{"compound": "a-SiO2 with a low mass density", "system": "one CH4 molecule, at one cell's lowest site, centred 3.45 Å from the nearest atom of the undisturbed glass, closest contact H to O 2.72 Å, at rest", "method": "r²SCAN+rVV10", "remark": "the glass is a bond-switching model", "total Bader charge of the molecule [e]": 0.01, "longest intramolecular bond length [angstrom]": 1.093, "maximum atomic displacement of the glass [angstrom]": 0.01, "strain energy stored in the glass [eV]": 0.00}